crystal	symmetry	case	method	intragrain lattice thermal conductivity along a for a grain size of 100 nm [W/m·K]	lattice contribution to the thermal conductivity along b within one grain of size 100 nm [W/m·K]	c-axis lattice thermal conductivity of a single 100 nm grain [W/m·K]
BaCaPb	Pnma	temp. 600 K	r2SCAN meta-GGA	0.56	0.79	0.61